Computed values

β-Si3N4(0001) surface with 6.0 NH2 groups and 6.0 NH groups per nm², etch step (*N)2HfF2 + HF(g) → (*N)HfF3 + *NH (HF breaking the Hf-N back bond; once the site has reacted with 1 HF; Hf in place of the reacting Si atom; the site also has a dative bond to *NH; the site also has a dative bond to *NH2), in-plane cell area of 1.50 nm²
functional: HSE06-D3(BJ)//r2SCAN+rVV10
remark: not checked against measurements
ΔE_ads prior to reaction (< 0 when bound): -0.73 eV

Ge(111):Cl, reaction GeCl2(g) + Cl* → GeCl3* (insertion in a surface bond) at a surface Ge atom, surface supercell of 1.25 nm²
functional: HSE06-D3(BJ)//r2SCAN+rVV10
remark: not checked against measurements
adsorption energy of the reactant before it reacts (negative values mean binding): -0.40 eV
reaction energy ΔE, separated reactants → product: -0.38 eV